Calculated properties

According to r2SCAN+rVV10, In4Ge2TeS (I-4) has an energy of mixing from In2GeTe and In2GeS in the I-42d structure of 16.55 meV/atom.